PET-MAD-S 1.6+D3(BJ) (machine-learned potential) gives TaNbP2 (P1) a volume of 16 Å³/atom.

PBEsol predicts that LiBaGaP2 (I-4m2) has a volume of 21 Å³/atom.

GFN1-xTB (tight binding) gives Ga3PAs2 (P63mc) a volume of 23 Å³/atom.

r2SCAN gives NbHf2Sc (No. 25) a volume of 22 Å³/atom.